hexagonal Cu2MgSr (P63/mmc) by PET-OMAD-S (machine-learned potential) -> C44 12.89 GPa, Poisson's ratio from the Hill-averaged bulk and shear moduli 0.301, longitudinal acoustic velocity (polycrystalline average) 3.733 km s⁻¹, transverse elastic wave velocity in the polycrystal 1.993 km s⁻¹, Debye temperature ΘD from the average sound velocity 235.3 K
MgCuP (P4/nmm) by DFT-LDA -> C44 60.72 GPa, Poisson's ratio from the Hill-averaged bulk and shear moduli 0.304, longitudinal acoustic velocity (polycrystalline average) 6.118 km s⁻¹, transverse elastic wave velocity in the polycrystal 3.246 km s⁻¹, Debye temperature ΘD from the average sound velocity 444.1 K